compound, system, method, remark, ΔETS relative to the clean surface (gas-phase reference for both) [eV]
reaction N2H4* → 2 NH2* on Ru(0001) precovered with 1.9 (MeCp) per nm², cell cross-section 1.59 nm^2, rev-vdW-DF2, this method missed its lab check on clean surfaces' barriers; the clean surface's cell may differ in width, 0.59
the reaction CH3CH2I* → CH2CH2I* + H* on Rh(111) precovered with 1.3 hfac per nm², "1.57 nm² cell, hfac: hexafluoroacetylacetonate", RPBE//rev-vdW-DF2, the clean surface's cell may differ in width; further bonds break past the saddle, 0.69